PW91 gives a (010)-oriented surface of GeSc2Se2Te2 (No. 44) (film thickness 8.7 Å) a calculated smallest direct gap of 0.769 eV.
DFT-PBE gives CsLiS (P63/mmc) a calculated smallest direct gap of 2.205 eV.
PBE+D3 gives In6Se5S (Cm) a calculated smallest direct gap of 0.323 eV.
DFT-HSE06 predicts that CdTe has a calculated smallest direct gap of 1.603 eV. Experimentally, it has a band gap of 1.45 eV (298 K).